- AgYb (Pm-3m, #221): r2SCAN theoretical E_g (with SOC) 0.00 eV
- Au2Nb (P6/mmm, #191): r2SCAN theoretical E_g (with SOC) 0.00 eV